DFT results

Task: estimate the LDA result for NbFeS<sub>4</sub> in P-6m2.
Answer: average DOS within approximately ±0.2 eV of the Fermi level 0.694 states/eV per atom, spin polarization near E<sub>F</sub> -11.32 % and largest local magnetic moment (spin contribution) 1.182 μ_B

Task: estimate the LDA result for Ag<sub>2</sub>NbBaSb<sub>4</sub> in P4mm.
Answer: formation enthalpy -0.23 eV/atom

Q: What does PET-MAD-S 1.6 (machine-learned potential) give for Ta4NbN5 in P-6m2?
A: The V/N is 10.8 Å^3/atom.

Task: estimate the r2SCAN+rVV10 result for ZrAl<sub>2</sub>SrO<sub>6</sub> in P4/mmm.
Answer: orientationally averaged effective hole mass (harmonic average) 1.612 m_e

Task: estimate the WC result for Y<sub>3</sub>AlSc<sub>2</sub>N<sub>6</sub> in P2/m.
Answer: calculated band gap 0.15 eV

Q: What does r2SCAN+D4 give for SrSi<sub>2</sub> in R-3m?
A: The average DOS within approximately ±0.2 eV of the Fermi level is 0.158 states/eV per atom.

Q: What does MACE-MPA-0 (machine-learned potential) give for ZrTaC2 in Pmm2 (-0.5% biaxial strain in the (010) plane)?
A: The strain-induced change in total energy is 0.884 meV atom⁻¹ and the mean in-plane stress (negative in compression) is -2.285 GPa.

Q: What does LDA (VWN) give for ordered Sr<sub>0.25</sub>Ca<sub>0.75</sub>F<sub>2</sub> in Pm-3m?
A: The calculated smallest direct gap is 6.815 eV.